DFT results

compound & symmetry & system & functional & remark & top zone-centre optical mode [cm^-1] \\
\hline
SrLi2 & P6/mmm & - & HSE & without LO-TO splitting & 284 \\
Sr$_{2}$CN$_{2}$F$_{2}$ & P$\bar{3}$m1, No. 164 & - & r²SCAN & without LO-TO splitting & 2120 \\
Fe$_{4}$Ag$_{5}$ & I4/mmm, No. 139 & constrained to the Fe$_{4}$Pt$_{5}$ lattice & GGA-PBEsol & without LO-TO splitting & 290 \\
Sr2HfZrO6 & Pm & - & r²SCAN & without LO-TO splitting & 770 \\
Cd$_{2}$GeSiP$_{4}$ & I$\bar{4}$, No. 82 & at 3 gigapascals & PET-OMat-S (machine-learned potential) & without LO-TO splitting & 469 \\
FeNi$_{4}$ & Immm, No. 71 & - & r²SCAN & without LO-TO splitting & 280 \\
Rh$_{5}$Sn$_{3}$ & Cmmm, No. 65 & - & r²SCAN & without LO-TO splitting & 251 \\
B2NP & R3m & - & r²SCAN & without LO-TO splitting & 988 \\
RuCu$_{3}$ & P$\bar{6}$m2, No. 187 & - & MACE-MPA-0 (machine-learned potential) & without LO-TO splitting & 224 \\
Hg3As2I2 & C2/m & at 1 GPa & vdW-DF2 & without LO-TO splitting & 211 \\
W$_{2}$Mo$_{2}$Ir$_{3}$Pt & Cmm2, No. 35 & - & PET-OMat-S (machine-learned potential) & without LO-TO splitting & 226 \\
InGa$_{6}$P$_{7}$ & I$\bar{4}$m2, No. 119 & - & r²SCAN & without LO-TO splitting & 387 \\